Within r2SCAN+D4, tungsten molybdenum selenide (WMo2Se6) in P-6m2, no. 187 is found to have a computed energy band gap of 1.4 eV.
lithium tin antimonide (LiSnSb) in F-43m, no. 216 was studied in r²SCAN, where its net magnetization equals 0.0 μB/atom.
Within r²SCAN, Mg2Co5SiB2 in P4/mbm, no. 127 is found to have a shear modulus of 131.8 GPa and an elastic modulus of 327 GPa.
Within the Bethe-Salpeter equation (on r2SCAN's bands), K5(CN2)2(N3) in I4/mmm, no. 139 is found to have a lowest singlet exciton binding energy from the Bethe–Salpeter equation of 1.621 eV, an energy of the first bright exciton relative to the lowest singlet of 739 meV, a total oscillator strength of the lowest bright exciton of 0.16 per nm³, an oscillator strength of the first bright exciton along its strongest polarization direction of 0.5 per nm³ and a singlet–triplet energy gap ΔEST of 1145.1 meV.
ErRe2SiC in Cmcm was studied in r²SCAN (remark: 4f levels left out), where its computed energy band gap equals 0.0 eV.
Within r²SCAN, intermetallic Zr2Ag in I4/mmm, no. 139 is found to have a width of the spectral range with hyperbolic behavior of 0.00 eV, a C*ab of 4, a CIELAB lightness of 80, a colour coordinate a* of 1, a b* value of -4 and a minimum principal-axis plasma energy ħω_p,min of 3.74 eV.
PbCO3 in R3m (gap: HSE06, wavelength: 589, thickness: 500) was studied in HSE06 (with PBE's spin-orbit coupling added), where its computed direct–fundamental bandgap difference ΔEg with spin-orbit coupling (SOC) equals 0.08 eV.
lithium strontium copper nitride (Li5Sr2Cu3N4) in Pmmm, no. 47 was studied in r²SCAN, where its volume per atom equals 14 Å3/atom.
RbAsS2 in C2/c, no. 15 was studied in r2SCAN, of the electrons alone, at long wavelengths, where its Δn equals 1.026 and its index of refraction equals 2.195.
Within r²SCAN, La2RhO2 in I4/mmm is found to have a crystal density of 6.75 g/cm^3, an atomization energy per atom of 6.13 eV/atom and a Fermi-level density of states of 0.282 per eV per atom.
rhenium technetium tin arsenide (ReTc5Sn2As12) in P-42m, no. 111 was studied in HSE, where its computed minimum direct band gap equals 1.01 eV and its computed band gap in the presence of spin-orbit coupling equals 0.89 eV.
Within HSE, CsBeBr3 in R3m is found to have a computed energy band gap of 5.6 eV.